First-principles data

formula  space group  case  theory  remark  result
gaseous BiOF⁺  -  doublet, cation of: fluorooxobismuth  ωB97X-D3(BJ)  -  harmonic wavenumber (mode 1 of 3 in ascending order) 176 cm-1; harmonic wavenumber (mode 2 of 3 in ascending order) 649 cm-1; harmonic wavenumber (mode 3 of 3 in ascending order) 672 cm-1
W  Pm-3n  vacancy-trapped hydrogen, minimum-energy V_W site, H neighbors: 4 W  PBEsol on rescaled r2SCAN geometries  -  binding energy of interstitial H to the vacancy (positive if they attract, without zero-point energy) 0.93 eV; binding energy of interstitial H to the vacancy (positive if they attract, with zero-point energy from r2SCAN) 1.02 eV
Mo(110) (clean surface)  -  C atom (in C4H10Ga; bonded to 3 H and C; C-C 1.52 Å) of reacted GaEt3 (split into C4H10Ga (on Mo) and C2H5 (on Mo)), θ = 0.89 nm⁻²  r2SCAN ΔSCF on r2SCAN+rVV10 geometries  its lab check passed, but had no case like this; other products may be lower  core-level C 1s binding energy (from the Fermi level, calibrated to one measured line) 284.66 eV
MeNH2 adsorbed on bare monoclinic ZrO2(-111)  -  coverage 0.75 × 10¹⁴ cm⁻², molecular state  r2SCAN+rVV10  -  shortest bond from adsorbate N to surface Zr 2.38 Å; shortest hydrogen bond (N-H···O, from the adsorbate's H to the acceptor) 1.98 Å; largest change in N-H bond length on adsorption 0.020 Å; largest change in C-N bond length on adsorption 0.011 Å; largest change in C-H bond length on adsorption -0.006 Å
alpha-quartz GeO2  P3_121  Ge-site vacancy, charge state -4  r2SCAN meta-GGA  such values missed their lab check; an unsure alignment  initial-state O 1s binding-energy shift from the perfect crystal (one atom 2.4 Å from the defect's centre) -3.14 eV; initial-state O 1s binding-energy shift from the perfect crystal (one atom 2.5 Å from the defect's centre) -2.99 eV; initial-state O 1s binding-energy shift from the perfect crystal (one atom 3.0 Å from the defect's centre) -2.92 eV; initial-state O 1s binding-energy shift from the perfect crystal (one atom 3.1 Å from the defect's centre) -2.98 eV; initial-state Ge 2p binding-energy shift from the perfect crystal (one atom 3.3 Å from the defect's centre) -2.37 eV; initial-state Ge 2p binding-energy shift from the perfect crystal (one atom 3.4 Å from the defect's centre) -2.38 eV
CH4 adsorbed at the bare (110) facet of RuAl  -  coverage 1.00 × 10¹⁴ cm⁻², molecular state  vdW-DF2  the same calculation in r2SCAN+rVV10 missed its lab check  adsorption energy (negative if bound) -0.15 eV
tetragonal (P42/nmc) ZrO2 with Sc on 6.25% of the cation sites and Mo on 3.12% of the cation sites  -  stress-free, one quasi-random Zr29Sc2MoO64 cell  DFT-LDA  not checked against measurements  shortest edge of the pseudocubic cell 5.030 Å; middle edge of the pseudocubic cell 5.031 Å; longest edge of the pseudocubic cell 5.096 Å
Ga2O3 (amorphous)  -  sample 4, generated by quenching, no defect introduced  HSE06 ΔSCF on r2SCAN geometries  such values missed their lab check; a learned potential made the glass  change in the mean binding-energy difference O 1s less Ga 2p (relative to crystalline β-Ga2O3) -0.12 eV